Compound, Symmetry, System, Theory, Remark, Result
ZrTi₃Nb₃, -, "(001) film, about 15 Å thick (on the ordered crystal's own axes), with Sc for the outermost Zr", optB88-vdW, -, work function 3.32 eV
W₂Mo, C2/m, "Ta substitutional on W (next to 6 Mo and 2 W), 1 in 16", r2SCAN-L, -, density of states within about 0.4 eV of the Fermi level 0.473 states/eV per atom
NbRh2Al3, P4/mmm, "(110) surface, 8.3 Å film", MS-PBEl, doubtful: it includes the strain energy of another functional's geometry, surface energy 2.07 J/m2
(010)-oriented cobalt phosphosulfide surface, P2₁/c, 13.4 Å film, SevenNet-l3i5 (machine-learned potential), -, surface energy 0.90 J/m2
In₅AlP₅As, Cm, "neutral O in an interstitial position, 36-atom cell, from the pure elements", PBEsol, -, formation energy -2.33 eV
(112̄0)-oriented Rb₃OI surface, P6₃/mmc, 7.7 Å film, r2SCAN+D4, -, calculated band gap 1.26 eV
Rb2TiBr4I2, C2/m, "(010) surface, 15.0 Å film", PBEsol, -, surface energy 0.08 J/m2
ordered Zr₀.₅Ti₁.₅N, Amm2, "neutral Ti-on-Zr antisite defect, 24-atom cell", LDA, -, density of states within about 0.4 eV of the Fermi level 0.562 states/eV per atom
Sr₃Al₂P₄, C2/c, "Ti substitutional on Al, 25% Ti", r2SCAN, -, lattice constant a 13.19 Å; lattice constant b 10.23 Å; lattice constant c 6.722 Å; mean distance from the doped site to its 4 nearest neighbours 2.434 Å; change in volume per atom 0.913 %
MgZr₂Pt, P4mm, "neutral Zr vacancy (13-fold site), 32-atom cell", vdW-DF3-opt2, -, density of states within about 0.4 eV of the Fermi level 0.661 states/eV per atom
(100)-oriented SrMg₂PtSi surface, I4mm, 8.8 Å film, SCAN+rVV10, -, calculated band gap 0.00 eV
Rh₄Zn₃Sb, I4/mmm, -, r2SCAN, -, volume 14.1 Å³/atom
(010)-oriented ordered Mg₀.₅Cd₀.₅Se₀.₅Te₀.₅ surface, Cc, 8.8 Å film, HSE06, -, ionization potential 6.33 eV
Sc4Os7Ge6, Im-3m, "Ta substituting for Sc, 1 in 8", r2SCAN, -, density of states within about 0.4 eV of the Fermi level 0.629 states/eV per atom
ordered Zr₀.₇₅Ti₀.₂₅O₂, P4̄3m, "Hf substitutional on Ti, 1 in 4", PBEsol, -, calculated widest gap near the Fermi level 3.479 eV; calculated gap between filled and empty levels 3.479 eV
(100)-oriented BaMg₂As₂ surface, I4/mmm, 17.2 Å film, LDA, doubtful: it includes the strain energy of another functional's geometry, surface energy 1.01 J/m2